Computed values

BaCaP2 [P-6m2] | hybrid DFT (HSE06) | computed band gap 0.95 eV
Ti3Sn [Pm-3m], Zn substituting for Sn, 1 in 8 | DFT (r2SCAN) | unit-cell parameter a 4.135 Å | doped-site bond distance d$_{avg}$, averaged over the 12 nearest neighbours 2.873 Å | volumetric strain based on volume per atom -1.404 %
Co$_2$ZrSi$_2$ [#139], substitutional molybdenum on the cobalt site, 1 in 10 | SOGGA | DOS within ~0.4 eV of E$_F$ 0.653 states/eV per atom
chalcopyrite magnesium silicon phosphide, substitutional tungsten on the silicon site, 1 in 10 | GW (G0W0@PBE) | computed max. energy gap near E$_F$ 1.289 eV | computed E$_{LUMO}$ − E$_{HOMO}$ 0.403 eV; vs lab value: undoped MgSiP2 (chalcopyrite, I-42d): band gap 2.03 eV (298 K, pseudodirect, E perpendicular to c, photoconductivity)
Ag$_5$Cu$_2$ [#139], substitutional magnesium on the silver site (site 3 of 3), 1 in 25 | DFT (r2SCAN) | substitutional energy -0.48 eV
V$_2$IrC [#160], (11-20) surface, 7.1 Å film | hybrid DFT (HSE06) | computed band gap 0.00 eV
ordered NiBr$_{1.25}$Cl$_{0.75}$ [#1] | rVV10 | isotropic shear modulus μ (Hill approximation) 9.69 GPa | E$_{Hill}$ 25.65 GPa | highest Γ-point phonon frequency of the simulation cell 340.7 1/cm | energy relative to the composition-weighted average of NiCl$_2$ and NiBr$_2$ in their P21/c forms 2.624 meV/atom | Poisson's ratio (Hill) 0.324
ordered Ge$_{0.75}$Si$_{0.25}$C [#8], (010) surface, 9.8 Å film | mBEEF | work function 5.07 eV
Sb$_6$SeTe$_8$ [#12], 2D sheet, 2 layers | HSE06+D3 | average nearest-neighbor distance ⟨d$_{NN}$⟩ 2.985 Å | geometric thickness (center to center of the outermost atoms) 17.59 Å | average spacing between adjacent layers 10.29 Å
GaAl$_4$N$_2$As$_3$ [#160], (11-20) surface, 7.3 Å film | vdW-DF3-opt2 (remark: doubtful: the cells may differ in a second way, such as a distortion that only some of them made, so their differences needn't come from the stated change) | ionization potential (IP) 5.22 eV
SrNiAl$_2$ [#63], substitutional tin on the aluminum site, 1 in 16 | rev-vdW-DF2 (remark: doubtful: it includes the strain energy of another functional's geometry) | substitutional energy 0.15 eV
Bi$_2$Sb$_4$Se$_4$Te$_5$ [#1], neutral tellurium vacancy (site 2 of 5), 30-atom cell, from the pure elements | DFT (LDA) (remark: doubtful: it includes the strain energy of another functional's geometry) | defect formation enthalpy ΔH$_f$ 2.00 eV
CaAg$_5$F$_8$ [#82], substitutional carbon on the fluorine site (2-fold site), 1 in 16 | SevenNet-0 (machine-learned potential) | substitutional energy 5.31 eV
Ti$_3$Ni$_4$ [#148], substitutional lithium on the titanium site, 1 in 12 | r²SCAN+rVV10 | DOS within ~0.4 eV of E$_F$ 0.769 states/eV per atom
Rh$_2$Pt$_3$ [#139], (110) surface, 5.8 Å film | hybrid DFT (HSE06) (remark: doubtful: it includes the strain energy of another functional's geometry) | E$_{surf}$ 2.20 J m-2
ZrTaNbMoS$_8$ [#25] | vdW-DF-C09 (remark: doubtful: it includes the strain energy of another functional's geometry) | ΔH$_f$ -1.41 eV per atom
ordered Hf$_{0.75}$Ti$_{0.25}$As [#156], (11-20) surface, 9.3 Å film | hybrid DFT (HSE06) | work function 3.97 eV
Ba$_4$SnP [#123] | HISS+SOC | DOS within ~0.2 eV of E$_F$ 0.510 states/eV per atom
SrNiCuSi [R3m], (11-20) surface, 10.1 Å film | optPBE-vdW | DOS within ~0.2 eV of E$_F$ 0.649 states/eV per atom
AgCuIn$_2$Te$_4$ [#121], substitutional cadmium on the silver site, 1 in 4 | r²SCAN+SOC (remark: doubtful: it includes the strain energy of another functional's geometry) | substitutional energy 0.00 eV
Ca$_2$MnO$_3$ [#71] | DFT (r2SCAN) | unit-cell parameter a 3.298 Å | b 4.710 Å | lattice parameter c 9.846 Å | density ρ 3.976 g/cm^3 | average nearest-neighbor distance ⟨d$_{NN}$⟩ 2.289 Å | average distance from Mn to its 6 nearest neighbors 2.293 Å
ZrCuSiP [#129], neutral antisite phosphorus on the silicon sublattice, 32-atom cell, from the pure elements | PET-OMAD-S (machine-learned potential) | defect formation enthalpy ΔH$_f$ -0.48 eV
Ca$_4$ZnO$_5$ [#79], (100) surface, 11.0 Å film | DFT (PBEsol) | CBM depth below vacuum 1.59 eV
BaNiO2(100) slab [Cmcm], 5.6 Å thick film | GAM | computed E$_g$ (direct) 0.257 eV
Nb$_2$CoPt [#123], neutral cobalt vacancy, 32-atom cell, from the pure elements | PET-OMat-S (machine-learned potential) | defect formation enthalpy ΔH$_f$ 1.76 eV
NaCaClBr$_2$ [#63], neutral bromine vacancy, 30-atom cell | DFT (r2SCAN) | total magnetic moment per cell 1 μ_B | maximum spin magnetic moment on a single atom 0.084 μ_B
Sc$_3$NiCu$_2$ [#65], (010) surface, 20.2 Å film | MACE-MPA-0 (machine-learned potential) | E$_{surf}$ 1.16 J m-2
Ge3Si [P21/m] | HSEsol | computed band gap 0.74 eV
ordered Sr$_{0.5}$Ca$_{0.5}$Te$_2$ [#125], (100) surface, 13.7 Å film | DFT (PBEsol) | computed band gap 0.75 eV
Fe$_5$Sn [#12], (110) surface, 14.2 Å film | HSE12s | work function 3.57 eV
ScNbO4 [Pnc2] | DFT (r2SCAN) | strong optical absorption onset E$_{onset}$ at 10 μm⁻¹ 4.174 eV | R at 589 nm 16.47 % | index of refraction at 589 nm 2.366 | k (589 nm) 0.000 | index of refraction at 193 nm 2.232 | k (193 nm) 1.572
CaCu2As2 [Cmme], Ag substituting for Cu (5-fold site), 1 in 12 | r²SCAN+rVV10 | DOS within ~0.4 eV of E$_F$ 0.264 states/eV per atom